Crystal; Symmetry; Method; Result
LaHfN₂; R-3m; r²SCAN; "quadrupole coupling size (Hf) 650 MHz; highest NQR line (Hf) 139 MHz; field gradient Vzz (N) -0.24 ×10²¹ V/m²; field gradient's asymmetry (N) 0.00; quadrupole coupling size (N) 0.119 MHz; highest NQR line (N) 0.089 MHz"
NiGaCrO4; P4122; r2SCAN+U; "quadrupole coupling size (Ga) 8.30 MHz; highest NQR line (Ga) 4.70 MHz; field gradient Vzz (Cr) 0.55 ×10²¹ V/m²; field gradient's asymmetry (Cr) 0.67; quadrupole coupling size (Cr) 2.00 MHz; highest NQR line (Cr) 1.07 MHz"
Cr₂N; I4₁/amd; r²SCAN; "quadrupole coupling size (N) 0.502 MHz; highest NQR line (N) 0.377 MHz"
Rb3Ca(AsO4)2; C2/m; r²SCAN; "quadrupole coupling size (As) 21.0 MHz; highest NQR line (As) 10.5 MHz"
LaPdCu₂; Cmcm; r²SCAN; "quadrupole coupling size (Pd) 172 MHz; highest NQR line (Pd) 51.3 MHz; field gradient Vzz (Cu) -1.05 ×10²¹ V/m²; field gradient's asymmetry (Cu) 0.28; quadrupole coupling size (Cu) 5.58 MHz; highest NQR line (Cu) 2.82 MHz"
Ca₃Hf₂ZrN₆; C2/m; r²SCAN; "quadrupole coupling size (Zr) 14.3 MHz; highest NQR line (Zr) 4.29 MHz"
Sr2MgAg3As4; P-4m2; r²SCAN; "quadrupole coupling size (Mg) 0.586 MHz; highest NQR line (Mg) 0.176 MHz"
BiSbOSe₂; P4/nmm; r2SCAN+rVV10; "quadrupole coupling size (Sb) 159 MHz; highest NQR line (Sb) 47.8 MHz; field gradient Vzz (O) -1.29 ×10²¹ V/m²; field gradient's asymmetry (O) 0.00; quadrupole coupling size (O) 0.798 MHz; highest NQR line (O) 0.239 MHz"